Calculated properties

Q: What does DFT (r2SCAN) give for LaPd5 on H-terminated diamond(110)?
A: The interface energy is 0.05 J/m2.

Q: What does DFT (r2SCAN) give for a Ti3Rh5 contact on InGaP2(001)?
A: The interface energy is 0.59 J/m2.

Q: What does DFT (r2SCAN) give for a TaCr2 contact on SiGe(110)?
A: The interface energy is 1.11 J/m2.

Q: What does DFT (r2SCAN) give for PtGe on AlN(10-10)?
A: The interface energy is 1.89 J/m2.

Task: estimate the DFT (r2SCAN) result for a Ni3B contact on ZnS(110).
Answer: interface energy 1.45 J/m2

Task: estimate the DFT (r2SCAN) result for a CuAl contact on AlGaN2(0001).
Answer: interface energy 1.52 J/m2

Q: What does DFT (r2SCAN) give for a ScB12 contact on SiGe(001)?
A: The interface energy is 1.40 J/m2.

Q: What does DFT (r2SCAN) give for a Pt contact on GaSb(001)?
A: The interface energy is -1.38 J/m2.

Q: What does DFT (r2SCAN) give for La2Sn5 on AlSb(001)?
A: The interface energy is -0.04 J/m2.

Task: estimate the DFT (r2SCAN) result for Ag on SiGe(110).
Answer: interface energy 0.88 J/m2

Q: What does DFT (r2SCAN) give for W on c-BN(110)?
A: The interface energy is 3.87 J/m2.

Task: estimate the DFT (r2SCAN) result for ErH2 on β-Ga2O3(-201).
Answer: interface energy -4.71 J/m2

Task: estimate the DFT (r2SCAN) result for a Zr3Si2 contact on Si(001), with B segregated at the interface.
Answer: interface energy 0.90 J/m2

Task: estimate the DFT (r2SCAN) result for PtSi on GaSb(110).
Answer: interface energy 0.44 J/m2

Task: estimate the DFT (r2SCAN) result for a VB2 contact on CdS(0001).
Answer: interface energy 0.53 J/m2

Task: estimate the DFT (r2SCAN) result for a NiB contact on 3C-SiC(001).
Answer: interface energy 1.11 J/m2

Task: estimate the DFT (r2SCAN) result for a LaGe contact on Si(110).
Answer: interface energy 0.41 J/m2

Task: estimate the DFT (r2SCAN) result for a ZrVSi contact on Si(110).
Answer: interface energy 0.82 J/m2

Task: estimate the DFT (r2SCAN) result for Zr2Si on AlP(001).
Answer: interface energy 0.55 J/m2

Task: estimate the DFT (r2SCAN) result for a TiSe contact on Si(001).
Answer: interface energy 1.20 J/m2

Q: What does DFT (r2SCAN) give for an YAg contact on AlGaN2(0001)?
A: The interface energy is -0.04 J/m2.

Q: What does DFT (r2SCAN) give for an YAu contact on Si(110)?
A: The interface energy is 0.52 J/m2.

Task: estimate the DFT (r2SCAN) result for NbB2 on CdS(0001).
Answer: interface energy -0.16 J/m2

Task: estimate the DFT (r2SCAN) result for a LaIr5 contact on AlGaN2(10-10).
Answer: interface energy 0.73 J/m2